First-principles data

Rb2PbAs2 (Ibam) was studied in DFT-PBEsol (remark: doubtful), where its static dielectric constant κ equals 16.3. Within DFT-PBEsol, Ti₃CoRh₂ (P4/mmm) is found to have a formation energy of -0.64 eV atom⁻¹.